Calculated properties

Crystal & Symmetry & Theory & Mean free path of electrons at 300 K in r2SCAN [nm] \\
\hline
BaRhSn$_{2}$Sb & I4mm, no. 107 & phonons alone in r2SCAN, at 300 K & 10.2 \\
LiMgIn$_{2}$ & P4/mmm, no. 123 & phonons alone in r2SCAN, at 300 K & 15.4 \\
Pd$_{5}$InP & P4/mmm, no. 123 & phonons alone in r2SCAN, at 300 K & 26.4 \\
LiPdAl2 & Fm-3m & phonons alone in r2SCAN, at 300 K & 19.8 \\
Li$_{2}$MgAu$_{3}$ & P4/mmm, no. 123 & phonons alone in r2SCAN, at 300 K & 13.5 \\
Sc2PtZn & Fm-3m & phonons alone in r2SCAN, at 300 K & 4.7 \\
LuYCd$_{2}$ & Fm-3m, no. 225 & phonons alone in r2SCAN, at 300 K & 6.1 \\
SrCu$_{4}$P$_{3}$ & P4/mmm, no. 123 & phonons alone in r2SCAN, at 300 K & 9.2 \\
YScS$_{2}$ & R-3m, no. 166 & phonons alone in r2SCAN, at 300 K & 3.3 \\
HfAg & P4/nmm & phonons alone in r2SCAN, at 300 K & 8.6 \\
NaGa$_{2}$Al$_{2}$ & I4/mmm, no. 139 & phonons alone in r2SCAN, at 300 K & 23.8 \\
SrPdGe2 & Cmcm & phonons alone in r2SCAN, at 300 K & 4.6 \\
Th$_{3}$Be$_{2}$Ge$_{3}$H & P-62m, no. 189 & phonons alone in r2SCAN, at 300 K & 5.3 \\
SrGaSn & P6$_{3}$mc, no. 186 & phonons alone in r2SCAN, at 300 K & 6.6 \\
ThCo$_{2}$B$_{2}$N & I4/mmm, no. 139 & phonons alone in r2SCAN, at 300 K & 6.1 \\
LaNiAsH & P4/nmm, no. 129 & phonons alone in r2SCAN, at 300 K & 2.1 \\
TaPt2 & Immm & phonons alone in r2SCAN, at 300 K & 8.5 \\
Ca$_{2}$PdH$_{4}$ & I4/mmm, no. 139 & phonons alone in r2SCAN, at 300 K & 15.5 \\
YCuGa$_{3}$ & I4mm, no. 107 & phonons alone in r2SCAN, at 300 K & 12.2 \\
CeRu3C & Pm-3m, No. 221 & phonons alone in r2SCAN, at 300 K & 12.1 \\
MgPd2Ag & Fm-3m & phonons alone in r2SCAN, at 300 K & 47.0 \\
RbIr$_{2}$P$_{2}$ & I4/mmm, no. 139 & phonons alone in r2SCAN, at 300 K & 12.7 \\
Cu2Al3 & P-3m1 & phonons alone in r2SCAN, at 300 K & 22.6 \\
ThBi & Fm-3m, no. 225 & phonons alone in r2SCAN, at 300 K & 4.6 \\